Sb substituting for S (site 1 of 2) in a sheet of ZrS2Br2 (25% Sb) was studied in r²SCAN+rVV10, where its net spin moment of the cell equals 1 μB and its largest spin moment on one atom equals 0.176 μB.

Within r2SCAN, the S$_{O}$ defect (site 7 of 8) in Ag1 Nb3 O8 [Cm] (12.5% S) is found to have a theoretical widest gap near the Fermi level of 1.859 eV and a theoretical gap between filled and empty levels of 1.859 eV.

Within PBEsol, BaCaIr2O8 [C2] is found to have a volume of 15.3 Å³/atom.

Within HSE06, the V$_{Ge}^{0}$ defect (site 2 of 2) in a sheet of As2 Ge1 (48-atom cell) is found to have a height between the outermost atoms of 6.057 Å, a mean outward shift of the defect site's first shell of neighbours of -0.633 Å and a largest shift of a host atom of 2.205 Å.

The Re$_{Ag}$ defect in L12 Pt$_{3}$Ag (1 in 8) was studied in r²SCAN+SOC, where its density of states within about 0.4 eV of the Fermi level equals 0.892 states/eV per atom.

a Nb1 Ru5(100) slab [Cmmm] (7.6 Å film) was studied in r2SCAN, where its work function equals 4.54 eV.

The V$_{Zn}^{0}$ defect (site 2 of 3) in Ca6 Sn1 Zn5 [Immm] (24-atom cell, from the pure elements) was studied in PBEsol, where its defect formation energy equals 0.66 eV.

The (110) surface of VNiGe [Pnma] (4.6 Å film) was studied in r2SCAN, where its surface energy equals 1.78 J/m2.

an As2 Co1 O6(11$\bar{2}$0) slab [P$\bar{3}$1m] (9.6 Å film) was studied in HSE06 (remark: not the ground state), where its largest spin moment on one atom equals 2.732 μB.

Within HSE12+SOC, a Cd1 Te1(100) slab [P4$_{2}$/mnm] (11.9 Å film) is found to have a theoretical smallest direct gap of 2.139 eV. As measured, bulk Cd1 Te1 (sphalerite, F-43m) has a band gap of 1.5 eV (at Γ).

The (11-20) surface of MgHg3ZnTe5 [R3m] (9.1 Å film) was studied in HSE06, where its mean distance to the nearest neighbour equals 2.724 Å, its distance between the film's outermost nuclei equals 7.569 Å and its shortest distance between two atoms equals 2.597 Å.

Within PET-OMat-S (machine-learned potential), Ti4AuC2As [P-6m2] (remark: without LO-TO splitting) is found to have a top optical phonon of 599 cm-1.

The Pb$_{Sn}$ defect (next to 4 Ge) in Ge9 Si1 Sn2 [Cm] (1 in 4) was studied in PBEsol (remark: doubtful: it relaxed to a cell whose proportions differ from the given one's by over 8%), where its density of states within about 0.4 eV of the Fermi level equals 0.088 states/eV per atom.

Within r²SCAN+rVV10, a 2D form of CdI2-type SiS$_{2}$ [P$\bar{3}$m1] (3 layers) is found to have a mean electron mass of 0.27 m_e.

The Mo$_{V}$ defect (6-fold site) in Nb1 V2 [P6$_{3}$/mmc] (4.17% Mo) was studied in PBEsol, where its density of states within about 0.4 eV of the Fermi level equals 0.972 states/eV per atom.

Within AM05, the Ga$_{In}$ defect (site 1 of 2) in Hf1 In2 Mg1 O6 [R3] (1 in 8) (remark: doubtful: it includes the strain energy of another functional's geometry) is found to have a substitution energy of -0.49 eV.

Within r2SCAN, Nb1 Pd4 Pt1 [Cmmm] is found to have a lattice constant a of 3.941 Å, a lattice constant b of 11.72 Å and a lattice constant c of 3.974 Å.

Ru substituting for Au in purple plague (AuAl2) [Fm-3m] (1 in 8) was studied in LDA, where its density of states within about 0.4 eV of the Fermi level equals 0.354 states/eV per atom.

Within PET-OMat-S (machine-learned potential), Hf2ZrNbN4 [R-3m] is found to have an energy of formation of -1.62 eV/atom.

A (10-10) film of Hf3RhPd2Al3 (about 12 Å thick (on the ordered crystal's own axes), with Pt for the outermost Pd) was studied in HISS, where its work function equals 4.17 eV.

Within PBEsol, a Co5 Ni1 Rh2(11$\bar{2}$0) slab [R3m] (3.8 Å film) is found to have a mean distance to the nearest neighbour of 2.337 Å, a distance between the film's outermost nuclei of 2.523 Å and a shortest distance between two atoms of 2.217 Å.

a Cd5 S2 Se3(100) slab [Imm2] (8.5 Å film) was studied in BEEF-vdW, where its ionization energy equals 6.07 eV.

Within r2SCAN, a Rh8 Ru1(100) slab [I4/mmm] (16.0 Å film) is found to have a density of states within about 0.2 eV of the Fermi level of 1.261 states/eV per atom.

The In$_{Ta}$ defect (12-fold site) in B2 Ta3 [P4/mbm] (1 in 18) was studied in r2SCAN, where its lattice constant a equals 6.189 Å, its lattice constant c equals 3.299 Å, its mean distance from the doped site to its 12 nearest neighbours equals 2.768 Å and its change in volume per atom equals 0.605 %.